First-principles data

Q: What does DFT (r2SCAN) give for an O atom (neighbours Ga at 1.82 Å (which has 4 O), Zn at 1.96 Å (4 O), In at 2.05 Å (5 O); 3.49 Å from the defect) at an O vacancy holding one H (charge +1; as H on metal; the missing O was bonded to 1 Ga and 2 Zn; nearest metals Ga at 1.7 Å, Zn at 1.8 Å, Zn at 2.4 Å, Zn at 3.3 Å and Zn at 3.4 Å) in amorphous InGaZnO4 of low density (5.53 g/cm³) (remark: not checked against measurements; a learned potential made the glass; without the cell's charged background, about 0.2 eV higher per unit of positive charge; with the core hole its sign may differ)?
A: The initial-state O 1s core-level shift (CLS) from the mean O binding energy in the defect-free film is -0.21 eV and the O 1s binding energy shift in the initial-state approximation, relative to the same atom without the defect is -0.60 eV.